Relaxed structures from a DFT study of Be on C's site next to interstitial H in C (Fd-3m)

They can include metastable forms, forms that only their symmetry keeps from distorting, and reference structures, such as a clean host or a free molecule. Many lattices were held, and may come from another functional. Learned potentials proposed many of the starting structures, and made any amorphous part.

A supercell with the defect (1 Be, 215 C and 1 H atoms, charge -1), relaxed in r2SCAN:
217
Lattice="0 0 10.6793 0 -10.6793 0 10.6793 0 0" pbc="T T T"
C 0.442 -10.235 0.445
C 4.006 -10.233 0.446
C 7.569 -10.235 0.448
C 2.225 -8.452 0.445
C 5.788 -8.452 0.448
C 9.345 -8.454 0.443
C 0.445 -6.675 0.443
C 4.005 -6.669 0.449
C 7.565 -6.674 0.445
C 2.225 -4.899 0.448
C 5.785 -4.894 0.444
C 9.344 -4.895 0.445
C 0.443 -3.118 0.448
C 4.005 -3.116 0.446
C 7.563 -3.115 0.445
C 2.224 -1.336 0.446
C 5.786 -1.335 0.446
C 9.338 -1.335 0.449
C 3.115 -9.342 1.333
C 6.677 -9.343 1.335
C 10.232 -9.343 1.331
C 1.334 -7.562 1.332
C 4.897 -7.561 1.335
C 8.455 -7.564 1.334
C 3.115 -5.782 1.335
C 6.675 -5.784 1.335
C 10.234 -5.785 1.334
C 1.333 -4.007 1.335
C 4.895 -4.005 1.334
C 8.454 -4.005 1.335
C 3.114 -2.226 1.334
C 6.674 -2.225 1.334
C 10.231 -2.227 1.335
C 1.333 -0.445 1.333
C 4.895 -0.444 1.334
C 8.452 -0.445 1.335
C 2.223 -10.232 2.219
C 5.787 -10.234 2.222
C 9.338 -10.235 2.218
C 0.442 -8.451 2.218
C 4.006 -8.45 2.22
C 7.565 -8.454 2.225
C 2.225 -6.668 2.218
C 5.785 -6.674 2.225
C 9.344 -6.674 2.224
C 0.444 -4.895 2.225
C 4.004 -4.897 2.221
C 7.564 -4.894 2.225
C 2.224 -3.118 2.222
C 5.785 -3.115 2.223
C 9.343 -3.116 2.225
C 0.441 -1.336 2.22
C 4.005 -1.335 2.222
C 7.566 -1.334 2.221
C 1.328 -9.338 3.101
C 4.896 -9.343 3.11
C 8.453 -9.344 3.114
C 3.113 -7.55 3.1
C 6.675 -7.564 3.115
C 10.233 -7.563 3.113
C 1.334 -5.783 3.114
C 4.896 -5.783 3.114
C 8.454 -5.784 3.114
C 3.116 -4.011 3.108
C 6.674 -4.004 3.115
C 10.234 -4.005 3.115
C 1.333 -2.226 3.11
C 4.896 -2.226 3.11
C 8.453 -2.226 3.114
C 3.113 -0.443 3.108
C 6.681 -0.447 3.108
C 10.22 -0.443 3.1
C 0.418 -10.234 3.976
C 4.006 -10.229 3.993
C 7.565 -10.234 4.003
C 5.785 -8.454 4.005
C 9.342 -8.452 4.003
C 2.225 -8.428 3.976
C 0.443 -6.673 4.003
C 4.005 -6.671 4.002
C 7.565 -6.674 4.005
C 2.224 -4.895 4.003
C 5.786 -4.895 4.004
C 9.344 -4.895 4.005
C 0.445 -3.115 4.005
C 4.001 -3.128 3.991
C 7.565 -3.116 4.004
C 2.22 -1.336 3.993
C 5.798 -1.331 3.991
C 9.341 -1.336 4.002
C 3.1 -9.301 4.85
C 1.292 -0.43 4.85
C 6.674 -9.345 4.897
C 10.229 -9.344 4.89
C 1.334 -7.559 4.89
C 4.894 -7.562 4.894
C 8.454 -7.564 4.894
C 3.115 -5.783 4.894
C 6.676 -5.785 4.894
C 10.234 -5.785 4.894
C 1.335 -4.004 4.897
C 4.896 -4.008 4.893
C 8.454 -4.006 4.894
C 3.128 -2.241 4.881
C 6.677 -2.226 4.893
C 10.232 -2.224 4.894
C 4.91 -0.458 4.881
C 8.453 -0.445 4.894
C 2.158 -10.167 5.673
C 4.063 -1.394 5.729
H 2.952 -0.282 5.682
C 5.784 -10.234 5.787
C 9.344 -10.235 5.784
C 0.445 -8.455 5.785
C 4.004 -8.451 5.783
C 7.566 -8.453 5.784
C 2.225 -6.674 5.784
C 5.787 -6.672 5.784
C 9.346 -6.676 5.784
C 0.443 -4.897 5.784
C 4.005 -4.894 5.785
C 7.569 -4.899 5.785
C 2.224 -3.114 5.787
C 5.796 -3.127 5.789
C 9.342 -3.117 5.784
C 0.441 -1.334 5.783
C 7.564 -1.335 5.785
C 1.345 -9.354 6.675
C 4.909 -9.328 6.691
C 8.455 -9.344 6.674
C 3.117 -7.565 6.674
C 6.684 -7.555 6.677
C 10.236 -7.566 6.673
C 1.335 -5.785 6.674
C 4.895 -5.784 6.675
C 8.457 -5.787 6.675
C 3.114 -4.004 6.675
C 6.681 -4.012 6.673
C 10.225 -4.014 6.677
C 1.318 -2.239 6.691
C 4.905 -2.235 6.665
C 8.454 -2.225 6.675
C 6.673 -0.444 6.675
C 10.234 -0.447 6.674
Be 3.184 -0.515 6.857
C 0.451 -10.247 7.568
C 4.083 -10.151 7.643
C 7.566 -10.234 7.565
C 2.238 -8.46 7.568
C 9.347 -8.457 7.564
C 5.801 -8.437 7.56
C 0.447 -6.677 7.564
C 4.007 -6.673 7.565
C 7.57 -6.671 7.563
C 2.224 -4.896 7.565
C 5.786 -4.895 7.565
C 9.341 -4.9 7.563
C 0.427 -3.131 7.56
C 4.001 -3.115 7.567
C 7.565 -3.116 7.565
C 2.141 -1.413 7.643
C 5.785 -1.331 7.567
C 9.343 -1.337 7.565
C 3.14 -9.327 8.478
C 6.68 -9.341 8.457
C 10.239 -9.349 8.452
C 1.339 -7.569 8.452
C 4.899 -7.558 8.458
C 8.458 -7.564 8.454
C 3.115 -5.785 8.455
C 6.676 -5.783 8.455
C 10.234 -5.788 8.454
C 1.331 -4.011 8.457
C 4.893 -4.004 8.454
C 8.453 -4.007 8.455
C 3.092 -2.244 8.475
C 6.673 -2.223 8.454
C 10.228 -2.229 8.458
C 1.317 -0.47 8.478
C 4.914 -0.422 8.475
C 8.454 -0.445 8.455
C 2.228 -10.237 9.346
C 9.345 -10.236 9.345
C 0.448 -8.458 9.343
C 7.568 -8.453 9.344
C 2.227 -6.675 9.345
C 5.787 -6.671 9.345
C 9.346 -6.676 9.344
C 0.444 -4.898 9.344
C 4.005 -4.896 9.346
C 7.564 -4.894 9.344
C 5.783 -3.113 9.344
C 9.341 -3.117 9.345
C 4.003 -1.333 9.346
C 7.566 -1.335 9.346
C 5.803 -10.236 9.363
C 4.004 -8.436 9.365
C 2.226 -3.134 9.363
C 0.426 -1.335 9.365
C 1.337 -9.347 10.234
C 4.9 -9.34 10.242
C 8.456 -9.344 10.234
C 3.119 -7.554 10.244
C 6.676 -7.563 10.234
C 10.236 -7.566 10.232
C 1.334 -5.786 10.234
C 4.896 -5.783 10.235
C 8.455 -5.785 10.234
C 3.112 -4.014 10.244
C 6.674 -4.004 10.234
C 10.233 -4.007 10.235
C 1.33 -2.23 10.242
C 4.893 -2.223 10.234
C 8.452 -2.226 10.235
C 3.115 -0.445 10.235
C 6.684 -0.442 10.244
C 10.224 -0.449 10.244
